Simulation summary

| Crystal | Case | Functional | Remark | Work function shift ΔΦ on coating (vacuum-level step, excluding band bending) [eV] |
|---|---|---|---|---|
| pristine m-ZrO2(001) | ordered monolayer of the carboxylic acid C5H10O2 (R-COOH → RCOO* + H*, R = butyl, H* on a surface anion), 2.48 molecules per nm², 2 per cell | rev-vdW-DF2 | this kind of calculation missed its lab check; such changes were mostly too negative; the surface may rebuild to a lower form; includes a rearrangement of the surface | -1.49 |
| Si(111):H (1 H per topmost Si) | ordered monolayer of the alkene C13H27N (Si-H* + R-CH=CH2 → Si-CH2CH2R*, R = 11-aminoundecyl), 3.13 molecules per nm², 2 per cell | rev-vdW-DF2 | this kind of calculation missed its lab check; such changes were mostly too negative | -1.38 |